We ran r2SCAN+rVV10 on the band of the rock of CH3 bonded to Hf (the lower in wavenumber of 2 such; one mode per cell) at the reacting site after the step O-H* + HfCp2Me2 → O-Hf(C5H5)2Me* + CH4 on α-cristobalite SiO2(101) with 4.9 single silanols per nm² (1.6 nm² cell) (remark: such values missed their lab check in r2SCAN+rVV10; the product may have lower forms; less sure, as it couples to atoms that were held) and found that its harmonic normal-mode frequency is 587 cm⁻¹ and its ω_harm (D in place of H) is 446 cm⁻¹.
We ran r2SCAN+rVV10 on the band of the Hf-Cl stretch of Cl bonded to Hf (the lower in wavenumber of 2 such; one mode per cell) at the reacting site before the step O-H* + O-HfCl3* → (O)2HfCl2* + HCl (earlier: HfCl4 binds at O-H and loses Cl as HCl; one surface proton had also moved) on hydroxylated (001)-oriented monoclinic HfO₂ surface with 7.6 × 10¹⁴ bridging OH/cm² (cell area 1.1 nm²) (remark: such values missed their lab check in r2SCAN+rVV10; less sure, as it couples to atoms that were held) and found that its harmonic normal-mode frequency is 309 cm⁻¹ and its ω_harm (D in place of H) is 308 cm⁻¹.